We ran rev-vdW-DF2 on CHCHCCHO on the (100) surface of rhodium and found that its closest C(ads)–Rh(surf) contact is 2.01 Å, its closest O(ads)–Rh(surf) contact is 2.12 Å, its internal C-H bond length of the adsorbate is 1.10 Å, its longest C–C bond in the adsorbed species is 1.44 Å and its internal C-O bond length of the adsorbate is 1.33 Å.
When Mg<sub>Si</sub>–P<sub>C</sub> in 4H-carborundum (4H polytype, charge +1, nearly C3v symmetry, local vibrational mode: the 3rd highest of 3, mostly of atoms other than the defect's Mg, 2-fold degenerate, in a phonon gap) is calculated with HSE06 at r²SCAN's lattice (remark: its lab check passed, but had no case like this; the ground state's spin is unsure), the harmonic vibrational frequency (96-site supercell, single k-point) is 702 cm⁻¹.
We ran RPBE ΔSCF on r²SCAN+rVV10 geometries on a surface N atom (bonded to 3 Ti, and to In of the adsorbate; level with the adsorbate-free surface's top heavy atom) beside the adsorbed product of the step N-H* + InMe3 → N-InMe2* + CH4 on NH/TiN(111) (1 ML, bulk-continuation N sites) (adsorbed at an areal density of 1.08/nm²) (remark: its lab check passed, but had no case like this; an idealized termination; the product may have lower forms) and found that its N 1s core-level binding energy relative to E<sub>F</sub> (calibrated against one experimental peak) is 396.02 eV and its ΔBE(N 1s) vs. the substrate peak is -1.20 eV.
We ran ωB97M-V/SMD//B3LYP-D4 on the aqueous cleavage of the Si-N bond of SiF2-NH in the ring SiF2NH(SiH2NH) (a cluster model of silicon nitride) by water (helped by H3PO4) (3 further explicit waters, etchant at 1 mol/L, associative path) (remark: this method missed its lab check; another path, with a much lower barrier, may be taken instead; ωB97M-V's Si-N barriers are far below those from measured etch rates) and found that its in vacuo electronic energy contribution to the free energy of activation at 25 °C is 1.1 kJ mol⁻¹, its continuum solvation contribution to ΔG‡ at 25 °C is 33.8 kJ mol⁻¹, its zero-point component ΔE<sub>ZPE</sub> of the Gibbs activation energy at 25 °C is 0.9 kJ mol⁻¹, its thermal enthalpy term in the activation free energy at 25 °C is -4.5 kJ mol⁻¹ and its entropic component of the activation free energy (−TΔS, 25 °C) is 11.4 kJ mol⁻¹.
When one H atom captured by the Si monovacancy in CoSi<sub>2</sub> (cobalt disilicide) in #225 (H with 1 Si and 2 Co neighbors) is calculated with r2SCAN, the minimum H-Si distance is 1.70 Å, the minimum H-Co distance is 1.73 Å and the distance from H to the nearest ideal Si lattice site (vacant) is 1.06 Å.
When an O atom (bonded to 1 Mg at 2.05 Å and 3 Hf at 2.11 to 2.19 Å; bonded to the added Mg; 4.3 Å into the monoclinic HfO2(010) from the electrode's outer plane) at Mg on Hf's site (3.2 Å into the monoclinic HfO2(010) from the electrode's outer plane) in a stack of metal-insulator-metal stack of monoclinic (010) HfO<sub>2</sub> with (001) TiN electrodes is calculated with LAK ΔSCF on r²SCAN geometries (remark: atoms' shifts narrowly missed their lab check; one small model of the interface; the stack has a lower, rebuilt form), the E<sub>B</sub>(O 1s, with defect) − E<sub>B</sub>(O 1s, same atom without defect) is -0.28 eV.
We ran B3LYP-D4/C-PCM on the first intermediate in the aqueous cleavage of the Si-N bond of Si(OH)2F-NHSiH3 (a cluster model of silicon nitride) by HF with H3PO4 (3 further explicit waters, etchant at 1 mol/L, its parts already together, associative path; at this point: adduct) and found that its silicon–nitrogen separation along the bond to the leaving group is 1.961 Å.
When the recoil ejection of HfBr from the surface of hydroxylated monoclinic HfO2(001), with 7.6 bridging OH per nm², then modified (OH replaced by Br: 0.9 per nm²) (kick along the outward normal to the group HfBr as a whole, which has 6 Hf-O bonds to the surface and whose Hf lies 2.44 Å below the highest atom, 1.06 nm² cell at 0 K) is calculated with HSE06 on r²SCAN geometries (remark: not checked against measurements), the unrelaxed removal energy of neutral HfBr (all atoms fixed) is 22.15 eV.
We ran r2SCAN on an In atom (bonded to 5 O; to 4 O without the defect; 2.84 Å from the defect) at interstitial H (charge -1; as a hydroxyl; nearest metals In at 2.7 Å, In at 2.8 Å, In at 2.9 Å, In at 3.2 Å and In at 3.7 Å) in amorphous In<sub>2</sub>O<sub>3</sub> (a-In<sub>2</sub>O<sub>3</sub>) (remark: not checked against measurements; a learned potential made the glass; metals trap two of the electrons, and in HSE06 such forms are almost never as stable as charge +1; without the cell's charged background, about 0.2 eV higher per unit of positive charge; with the core hole its sign may differ) and found that its initial-state In 1s core-level binding energy shift relative to the In average in the defect-free film is -0.29 eV and its initial-state In 1s core-level binding energy shift relative to the same atom in the defect-free structure is -0.10 eV.
When C<sub>O</sub> in monoclinic zirconium oxide in #14 (4-fold Zr-coordinated O site, mean distance 2.21 Å, total magnetic moment 1 μB for q = +1 and 0 μB for q = 0, metastable configuration for q = +1) is calculated with r2SCAN (remark: one charge is never the lowest (negative U); the host also self-traps holes; such barriers missed their lab check, and real ones can be far lower), the classical barrier for hole capture at charge state 0 (configuration-coordinate diagram) is 0.25 eV and the Marcus barrier for valence-band hole capture by the 0 charge state is 0.24 eV.
When the band of the symmetric C-H stretch of CH3 bonded to Ga (one mode per cell) at the reacting site after the step AlMe2* → AlMe* + Me* (earlier: AlMe3 monomer dissociates at its bond to Me) on pristine amorphous InGaZnO<sub>4</sub> (computational cell 1.2 nm² in area) is calculated with r²SCAN+rVV10 (remark: such values missed their lab check in r2SCAN+rVV10; one small patch, and a learned potential made the glass; the product may have lower forms), the harmonic frequency is 3025 cm⁻¹, the 0→1 transition wavenumber (Morse oscillator estimate) is 2897 cm⁻¹ and the harmonic band position after H → D exchange is 2169 cm⁻¹.
When an O atom (bonded to 3 Ga; to 1 In and 2 Ga without the defect; 3.62 Å from the defect) at interstitial H (charge +1; as a hydroxyl; nearest metals Ga at 2.3 Å, Ga at 2.5 Å, Ga at 2.5 Å, Ga at 2.9 Å and Zn at 3.0 Å) in a-InGaZnO (In:Ga:Zn = 2:3:1) is calculated with r2SCAN (remark: such values missed their lab check; a learned potential made the glass; includes a lasting rearrangement of the glass), the NQCC C_Q for ¹⁷O is 4.94 MHz and the asymmetry η<sub>Q</sub> of the quadrupole coupling tensor is 0.63.
We ran PBEsol on r²SCAN+rVV10 geometries on the Cr(001)/P4mm-PbZr<sub>0.5</sub>Ti<sub>0.5</sub>O<sub>3</sub>(001)/Cr(001) junction in short circuit (16 cation planes thick, ending in (Zr,Ti)O2 below and PbO above, ordered alloy, bcc Cr strained to fit the film, abrupt single-domain model) (remark: not checked against measurements; sensitive to spin; a band edge may be pinned at the Fermi level; carriers spilled into the film in r2SCAN+rVV10, so barriers and fields reflect a pinned band edge, not the interface; electrons in the film probably pin an interface's barrier; such voltages were far off in lab checks, mostly with the wrong sign) and found that its built-in voltage V<sub>bi</sub> (top minus bottom electron barrier, D = 0) is 0.08 V.
When an In atom (bonded to 5 O; 3.46 Å from the defect) at interstitial H (charge -1; as H on metal; nearest metals Ga at 1.6 Å, Zn at 2.7 Å, Ga at 3.1 Å, Ga at 3.2 Å and Zn at 3.3 Å) in amorphous In-Ga-Zn oxide (In:Ga:Zn = 1:4:1) is calculated with HSE06 on r²SCAN geometries (remark: such values missed their lab check, which had only other elements; a learned potential made the glass; usually not the lowest form at this charge), the ¹¹⁵In quadrupolar coupling constant C_Q is -267 MHz.
We ran harmonic transition-state theory on RPBE//rev-vdW-DF2 on the reaction Ni(dmap)2* → Ni(dmap)* + dmap* on Al/Ni-terminated NiAl(110) precovered with 12.2 Al per nm² (1.64 nm² cell, dmap: 1-dimethylamino-2-propoxide) (remark: the saddle is mainly another motion than the bond's breaking; may be too fast, as any rise to the separated fragments isn't counted; DFT didn't follow the whole path; further bonds break past the saddle) and found that its log₁₀ of the forward rate constant k<sub>f</sub> (s⁻¹) at 200 °C is 12.3, its log₁₀ of the forward rate constant k<sub>f</sub> (s⁻¹) at 300 °C is 12.5, its log₁₀ of the forward rate constant k<sub>f</sub> (s⁻¹) at 400 °C is 12.5 and its log10 of the probability of reaction per surface impingement from the gas at 300 °C is -1.3.
We ran LAK on r²SCAN geometries on an O atom (bonded to 1 In and 2 Ga at 1.83 to 2.10 Å) in amorphous In-Ga-O with In:Ga = 1:5 (quenched sample no. 4, free of defects) (remark: such values missed their lab check; a learned potential made the glass) and found that its NQCC C_Q for ¹⁷O is 5.32 MHz.